Simulation summary

YNiRu2C (No. 123) / r²SCAN / stiffness matrix element C11: 388 GPa / stiffness matrix element C12: 146 GPa / stiffness matrix element C13: 129 GPa / stiffness matrix element C33: 307 GPa / stiffness matrix element C44: 85.8 GPa / stiffness matrix element C66: 107 GPa
LaCoN3 (C2/m) / r2SCAN shifted to the HSE06 gap / long-wavelength refractive index: 3.03 / clamped-ion dielectric permittivity ε(∞): 9.21 / index of refraction at 589 nm: 3.54 / long-wavelength birefringence: 1.264 / Δn at 589 nm: 1.938 / threshold energy for direct absorption of 1 per micrometer: 1.85 eV
SrInIrO6 (No. 163) / r²SCAN / density of states at the Fermi level with spin-orbit coupling: 0.53 per eV per atom
C11H11NO5Zn (No. 2) / r2SCAN+rVV10 / average N Bader charge: -1.31 e / average H Bader charge: 0.08 e / average Zn Bader charge: 1.39 e / average C Bader charge: 0.49 e / average O Bader charge: -1.26 e